- EtSH adsorbed on bare amorphous HfO2, coverage 0.84 per nm², reacted: split into C2H5S (on Hf) and H (on O), 1 S-H bond opened: RPBE-D3//r2SCAN+rVV10 (remark: not checked against measurements; one small patch, and a learned potential made the glass; other products may be lower) adsorption energy with surface reaction, referenced to the gas-phase molecule (exothermic negative) -1.71 eV
- Si(110) with adsorbed H covering the rest of the surface, band of the bend of GeH bonded to Si (one mode per cell) at the reacting site after the step GeH3* → GeH* + H2(g) (at two bonded surface atoms (Si-GeH3 and Si-H)), simulation cell of 1.3 nm²: GGA-PBEsol (remark: not checked against measurements; the product may have lower forms) IR intensity per cell from the dynamic dipole normal to the surface 0.9 km/mol
- O-doped wurtzite Al0.75Sc0.25N with O on 6.25% of anion sites and charge-compensating vacancies on 2.08% of cation sites, Al35Sc12N45O3 SQS (one configuration), (0001) film strained biaxially by -3%, homogeneous +P to -P or reverse switching through the layered hexagonal structure: r²SCAN ferroelectric polarization P_s along c, half of the total reversal 2P_s 128.8 μC/cm2
- hydroxylated (0001) surface of α-Al2O3 with a bridging OH density of 15.3 nm⁻², O atom (in a molecule with no bond to the surface; bonded to H and C; donating an H bond to O) of intact adsorbed EtCOOH, coverage 0.73 × 10¹⁴ cm⁻²: PBEsol ΔSCF on r2SCAN+rVV10 geometries O 1s core-level binding energy (CLBE, from the surface's pre-adsorption vacuum level, aligned to one measured peak) 537.49 eV, XPS chemical shift of O 1s from the substrate component 3.15 eV
- amorphous In-Ga-Zn oxide (In:Ga:Zn = 1:2:1), Zn atom (bonded to 4 O; 3.59 Å from the defect) at an O vacancy (charge +2; the missing O was bonded to 2 Ga and 1 Zn; nearest metals Ga at 2.5 Å, Zn at 2.7 Å, Ga at 2.7 Å, Ga at 2.9 Å and Ga at 3.1 Å): HSE06 on r2SCAN geometries (remark: such values missed their lab check; a learned potential made the glass) ⁶⁷Zn NMR quadrupolar coupling parameter C_Q -37.5 MHz
- single CH4 on free-standing 1L h-BN (one molecule) with a 13-atom vacancy of the three hexagons about one B, each of the 9 rim atoms bonded to one H: r2SCAN+rVV10 (remark: r2SCAN+rVV10 missed its lab check on the few such cases measured) adsorption energy (in its physisorption well on the way out, negative if bound) -0.210 eV, adsorption energy (in its physisorption well on the way in, negative if bound) -0.204 eV, barrier to pass through the sheet from its deepest physisorption well 0.046 eV
- reaction SiH2Cl2* → SiHCl2* + H* on Si-terminated MnP-type RhSi(011) (axes b < a < c) precovered with 4.4 CH2CHCH2 per nm², A = 1.58 nm²: rev-vdW-DF2 (remark: not checked against measurements; the layer rearranges into a higher form than its reference, and a lower one may exist) reaction energy for separately adsorbed reactants and products -0.45 eV
- zincite (zinc oxide), Na-N pair (Na_{Zn}–N_{O}), charge -1, spin 1/2, about C3v symmetry, nucleus: O with 4 Zn at 1.96 to 2.01 Å, 3.01 Å from the atom with the most spin, mean of 3 alike: HSE smallest-magnitude principal value of the ¹⁷O hyperfine tensor -8.13 MHz, intermediate-magnitude principal value of the ¹⁷O hyperfine tensor -8.25 MHz, ¹⁷O A-tensor eigenvalue of largest magnitude -21.0 MHz, core-polarization contribution to the ¹⁷O isotropic hyperfine coupling constant 3.24 MHz